crystal & symmetry & case & functional & remark & result \\
\hline
amorphous oxide with a metal composition of In:Ga:Zn = 5:1:6 & - & O atom (bonded to 4 In; 3.67 Å from the defect) at interstitial H (charge +1; as a hydroxyl; nearest metals Zn at 2.6 Å, Zn at 2.6 Å, In at 2.6 Å, Zn at 2.8 Å and Zn at 2.8 Å) & r2SCAN & such values missed their lab check; a learned potential made the glass; includes a lasting rearrangement of the glass & ¹⁷O NMR quadrupolar coupling parameter C_Q -2.35 MHz; asymmetry ηQ of the quadrupole coupling tensor 0.55 \\
H-covered Ge(110) & - & reaction SiHCl3(g) + H* → SiHCl2* + HCl(g) (exchange with a surface group; the two bonds swap partners) at a surface Ge atom, surface supercell of 1.36 nm² & RPBE//r2SCAN+rVV10 & not checked against measurements & transition-state energy relative to the adsorbed state 2.48 eV; saddle-point energy relative to the separated reactants 2.63 eV; reverse barrier height with respect to the products in their adsorbed state 1.68 eV; overall reaction barrier, maximum energy rise from any state to a subsequent state, including product desorption 2.63 eV \\
gaseous P(OiPr)3 & - & - & PBE0-D3(BJ) & - & shortest P–O bond distance between the central atom and a ligand 1.606 Å; longest P–O distance from central atom to ligand 1.643 Å; partial charge on the central P from IAO population analysis 1.23 e; q_Bader(P), central atom 2.30 e \\
Ni(CH3N(CH3)CH2CHN(CH3)CH3) bound to the mixed Al–Ni termination of NiAl(110) & - & - & r2SCAN+rVV10//rev-vdW-DF2 & the same calculation in rev-vdW-DF2 missed its lab check & formation energy referenced to solid Ni and gas-phase CH4, NH3 and H2 6.11 eV \\
single Ir atom on freestanding 1H-WSe2 monolayer with one Se vacancy in the top Se layer & - & deposited from above, final relaxed position, 80 atoms in the periodic sheet & r2SCAN+rVV10 & - & E_HOMO − E_vac (atom side) -4.98 eV; energy of the lowest unoccupied state referenced to the atom-side vacuum level -4.56 eV \\
gas-phase adduct of SiBr4 with N2H4 preceding protonolysis to SiBr3NHNH2 and HBr & - & singlet spin state & ωB97X-D3(BJ) & - & distance between the H and Br atoms that become bonded in the reaction 2.64 Å; hydrogen-bromine bond order from Mayer analysis for the bond that the reaction forms 0.04 \\
the reaction SiBr2CH3* → SiBrCH3* + Br* on Si-terminated tetragonal MoSi2(112) & - & - & optB88-vdW//rev-vdW-DF2 & the same calculation in rev-vdW-DF2 missed its lab check & barrier height from the adsorbed reactant to the transition state 0.53 eV \\
x = 1.5 composition of a-SiOₓ modeled by Si44O66 & - & reaction Si-O + HF → Si-F + H-O of one molecule with one Si-O bond, for a single 1.66 Å bond selected for its low transition-state energy, attacked Si coordinated by 3 O and 1 Si, leaving O by 2 Si, Si–O–Si angle 121° & PBE0-D3(BJ) on r2SCAN+rVV10 geometries & the glass is a bond-switching model; the highest of 2 saddles & computed band gap Eg at Γ for the transition structure 4.57 eV \\
surface reaction CH3CH2OH(ads) + N(CH3)2(ads) → HN(CH3)2(ads) + CH3CH2O(ads) on Mo(110) & - & - & harmonic transition-state theory on rev-vdW-DF2 & this method missed its lab check on barriers & log10 of the forward rate coefficient in s⁻¹ per surface site at 200 °C, for unit coverages of the reactants 7.9; log10 of the forward rate coefficient in s⁻¹ per surface site at 300 °C, for unit coverages of the reactants 8.7; log10 of the forward rate coefficient in s⁻¹ per surface site at 400 °C, for unit coverages of the reactants 9.3; lg(k_rev/s⁻¹) at 300 °C, site-normalised, unit coverages 1.8 \\
regular Zn-O bonding site near the all-amorphous interface of Al2O3 on InGa3Zn2O8 & - & 1.6 Å into the amorphous InGa3Zn2O8 from interface 1, total charge 0, reaction: Zn-O + H2O → Zn-OH + H-O & r2SCAN + harmonic transition-state theory & one path at one site in one model; the bonds that change differ from those named; only H's modes are counted; no tunnelling; not checked against measurements & KIE (kH/kD) of the forward reaction at 125 °C 2.7; KIE (kH/kD) of the forward reaction at 400 °C 1.9; ratio of reverse rate constants for H and D, kr(H)/kr(D), at 125 °C 3.6; ratio of reverse rate constants for H and D, kr(H)/kr(D), at 400 °C 2.3 \\
the gas-phase dissociative ionization e⁻ + SiH2ClBr → SiH2Br⁺ + Cl + 2 e⁻ & - & - & r2SCAN-D4//ωB97X-D3(BJ) & not checked against measurements & 0 K thermochemical limit for the reaction 12.50 eV \\
rock-salt magnesia & - & Mg-site Pt & DD-RSH-CAM & - & Pt–O nearest-neighbour bond length for charge -1 2.25 Å; Δr(Pt) from the lattice site, q = -1 0.00 Å; Pt–O nearest-neighbour bond length for charge -2 2.01 Å; Δr(Pt) from the lattice site, q = -2 0.92 Å \\
F-covered bixbyite Y2O3(111) with 3.1 F atoms per nm² & - & reaction Y* + F* + HCOOH(g) → Y(HCOO)* + HF(g) at a top Y atom (originally bonded to 3 O and 3 F), cell area 1.94 nm² & rev-vdW-DF2//r2SCAN+rVV10 & not checked against measurements; a state may be metastable & reaction energy of the ligand's uptake 0.23 eV \\
formation of CH2C* and an adsorbed hydrogen atom from CH2CH* on silicon-terminated C49-type TiSi2(021) (Miller indices for a < c < b) & - & - & RPBE//rev-vdW-DF2 & not checked against measurements & ΔrE for separately adsorbed species 0.27 eV \\
P21/c monoclinic phase of ZrO2 with Y dopants at 18.8% of cation sites and charge-neutralizing O vacancies at 4.69% of sites & - & 0 GPa, Zr26Y6O61 quasirandom supercell, single configuration & r2SCAN+rVV10 & - & one third of the trace of the static dielectric tensor at fixed strain 18.7; mean high-frequency relative permittivity 4.61; smallest eigenvalue of the static εr tensor at zero strain change 16.5; intermediate principal clamped static permittivity ε^S 19.2; largest principal static dielectric constant at fixed strain 20.3 \\
bare TiN(100) & - & reaction Ru(tmm)(CO)3 → Ru(tmm)(CO)2* + CO* (Ru(tmm)(CO)3 = tricarbonyl(trimethylenemethane)ruthenium) at a full inhibitor layer of butanethiol (bound by BuSH → C4H9S* + ½ H2; 5.6 per nm²), 1.78 nm² cell, gas at 10 Pa & transition-state theory on optB88-vdW//r2SCAN+rVV10 & not checked against measurements; from a constrained structure, not a true saddle; its electronic state is in doubt; the final products' energy is unknown; the inhibitors move aside, over an unknown barrier; the reference layer relaxed to a lower form; with estimated vibrations & log10 of the net turnover frequency in s⁻¹ at 150 °C, neglecting competing reactions -67.5; log10 of the net turnover frequency in s⁻¹ at 250 °C, neglecting competing reactions -55.1; log10 of the net turnover frequency in s⁻¹ at 350 °C, neglecting competing reactions -46.6 \\
clean (10-10)-oriented AlN surface & - & C atom (bonded to 3 H and N; C-N 1.45 Å; one of 2 alike) of intact adsorbed SiH(NMe2)3, surface concentration Γ = 1.08 nm⁻² & r2SCAN+rVV10 & at best metastable, as a reacted form is lower & shortest C–H bond length 1.09 Å; longest C–H bond 1.10 Å; Δz above the uppermost heavy atom of the adsorbate-free surface 5.0 Å \\
Si(NHSiH3)2(OH)-NHSiH3 + H2SO4 reaction in water (Si–N bond breaking, silicon nitride cluster model) & - & 3 additional explicit water molecules, 1 M preassociated etchant, alternative associative pathway, not the lowest path found & PBE0-D3(BJ)/SMD//B3LYP-D4 & this method missed its lab check; ωB97M-V's Si-N barriers are far below those from measured etch rates & Gibbs free energy of activation ΔG‡ at 25 °C for the greatest climb from the reactants or any previously reached minimum 30.6 kJ mol⁻¹ \\
amorphous SiO2 with 4.1 OH/nm² & - & reaction O-H* + HfCp2Me2 → O-Hf(C5H5)2Me* + CH4 (HfCp2Me2 = bis(cyclopentadienyl)dimethylhafnium) at a full inhibitor layer of butylphosphonic acid (bound by BuPO3H2 + OH* → PC4H10O3* + H2O; 3.4 per nm²), less one molecule per cell,, 1.45 nm² supercell, gas pressure 10 Pa & transition-state theory on rev-vdW-DF2//r2SCAN+rVV10 & not checked against measurements; a higher saddle may lie on the way; a spectator ligand has slipped on or left its metal; one patch of a glass that a learned potential made; the slab has a lower form; with estimated vibrations & log10 of the net turnover frequency in s⁻¹ at 150 °C, neglecting competing reactions -5.4; log10 of the net turnover frequency in s⁻¹ at 250 °C, neglecting competing reactions -5.1; log10 of the net turnover frequency in s⁻¹ at 350 °C, neglecting competing reactions -4.8 \\
hcp ruthenium metal & P63/mmc, No. 194 & Cr–vacancy pair, at the energy minimum of the migration path & r2SCAN & a rival form or path lies close; the same calculation in PBEsol missed its lab check & V_rel -5.0 Å^3 \\
germanium-doped tetragonal ZrO2 (space group P42/nmc) with clustered, neighbouring dopants occupying 12.5% of the cation sites & - & Zr28Ge4O64 supercell, zero stress & r2SCAN+rVV10 & - & cell volume per cation 33.23 Å^3 \\
monoclinic InGaZnO4 (IGZO) & P2/m, No. 10 & Ga self-interstitial, ordered rows of gallium and zinc, defect charge +3 & r2SCAN & metastable, as the same atoms form a lower defect & Bader charge on a single In atom at 3.5 Å from the defect centre 1.85 e; Bader charge on a single In atom at 4.0 Å from the defect centre 1.93 e \\
monoclinic HfO2, space group P21/c, with Ce substituted on 6.25% of the cation sublattice & - & +2% biaxial strain relative to the polar phase's (001) plane, lowest-energy orientation for this phase, one Hf30Ce2O64 SQS cell & r2SCAN+rVV10 & - & mean Bader charge on Ce atoms 2.41 e; mean Bader charge on Hf atoms 2.72 e; mean Bader charge on O atoms -1.35 e \\
O vacancy that has trapped two H in amorphous In–Zn oxide of composition In:Zn = 1:2 & - & - & HSE06 & a learned potential made the glass; not checked against measurements & standard deviation over sites of the reaction energy per H for filling the vacancy from H2 gas, charge state 0 empty and 0 filled, Fermi level at the CBM 0.06 eV; standard deviation over sites of the reaction energy per H for filling the vacancy from H2 gas, charge state +2 empty and 0 filled, Fermi level at the CBM 0.60 eV \\
O vacancy near the amorphous HfO2/amorphous InGa3Zn2O8 interface & - & 1.7 Å into the amorphous InGa3Zn2O8 from interface 2, total charge +1, reaction: H in the O vacancy → the vacancy + H on a nearby anion & HISS & one path at one site in one model; not checked against measurements & energy of reaction (final minus initial state) -0.25 eV \\
pre-abstraction complex for In(CH3)3 + OH → In(CH2)(CH3)2 + H2O (gas phase) & - & calculated as a doublet & ωB97X-D3(BJ) & - & S_rel (298 K, 1 bar, separated reactants as zero) -116.6 J/(mol K); length of the additional In-O bond between the two reactants 2.02 Å; In-O Mayer bond order (extra bond between the reactants) 0.95; q_Hirshfeld (first reactant fragment) 0.35 e; spin density summed over the first reactant's atoms 0.98 \\
RhF3 adsorbed on Si-terminated MnP-type RhSi(011) (axes b < a < c) & - & - & r2SCAN+rVV10//rev-vdW-DF2 & the same calculation in rev-vdW-DF2 missed its lab check on binding energies & ΔG_ads (harmonic approximation, 200 °C, 10 Pa) -4.07 eV; ΔG_ads (harmonic approximation, 300 °C, 10 Pa) -3.78 eV; ΔG_ads (harmonic approximation, 400 °C, 10 Pa) -3.51 eV \\
gas-phase reaction As(vinyl)3 → AsH(vinyl)2 + C2H2 & - & - & PBE0-D3(BJ) & not checked against measurements & enthalpy of activation, ΔH‡, at T = 298 K for one step 331.9 kJ mol⁻¹; single-step entropy of activation, ΔS‡, at 298 K and 1 bar -9 J/(mol K) \\
amorphous In-Ga oxide (In:Ga = 1:5) & - & O atom (bonded to 3 Ga; 3.98 Å from the defect) at interstitial H (charge -1; as a hydroxyl; nearest metals Ga at 2.4 Å, Ga at 2.7 Å, In at 2.7 Å, Ga at 2.9 Å and Ga at 3.6 Å) & r2SCAN & not checked against measurements; a learned potential made the glass; metals trap two of the electrons, and in HSE06 such forms are almost never as stable as charge +1; includes a lasting rearrangement of the glass; without the cell's charged background, about 0.2 eV higher per unit of positive charge; with the core hole its sign may differ & initial-state contribution to the O 1s binding energy shift from the average over O atoms in the defect-free film -0.08 eV; change in the atom's initial-state O 1s binding energy on introducing the defect -0.06 eV \\
one zinc atom incorporated on the silicon sublattice of NiSi at 2.5 Å below the Ni/Si-terminated (111) face & - & lattice parameters b < a < c & rev-vdW-DF2 & - & vertical offset of Zn above the highest atoms of the clean substrate -2.40 Å; off-site displacement of Zn 0.11 Å; d_min(Zn–Ni) 2.38 Å; d_min(Zn–Si) 2.66 Å; Zn Bader charge 0.29 e; Δr_max (host atoms) 0.24 Å \\
hydroxylated m-HfO2(-111) surface (OH coverage: 2.3 nm⁻² terminal, 2.3 nm⁻² bridging) & - & band of the Zn-O stretch of O bonded to two Hf and Zn (mixed with the motion of the slab's own bonds; 2 modes per cell) at the reacting site after the step O-H* + ZnEt2 → O-ZnEt* + C2H6, simulation cell of 1.3 nm² & rev-vdW-DF2 & not checked against measurements; the product may have lower forms; less sure, as it couples to atoms that were held & out-of-plane IR intensity per cell 51 km/mol \\
a regular Hf-O bond near the interface of amorphous HfO2 on monolayer WS2 & - & 2.2 Å into the amorphous HfO2 from interface 1, total charge 0, reaction: Hf-O + H2 → Hf-H + H-O & HSE06+D3(BJ) + transition-state theory with a kT/h prefactor & one path at one site in one model; not checked against measurements & log10 of the forward rate constant (s⁻¹) from the ZPE-corrected barrier at 125 °C 5.4; log10 of the forward rate constant (s⁻¹) from the ZPE-corrected barrier at 400 °C 8.7 \\